Computed values

Q: What does r²SCAN+rVV10 give for the reaction MeSO3H → CH3SO3* + H* (MeSO3H = methanesulfonic acid) on amorphous Si3N4 with 4.3×10¹⁴ cm⁻² NH2 and 4.3×10¹⁴ cm⁻² NH (simulation cell cross-section 1.16 nm²) (remark: its edge-sharing tetrahedra may be unusually reactive; one patch of a glass that a learned potential made; the slab has a lower form)?
A: The newly formed H-N bond length in the product is 1.05 Å.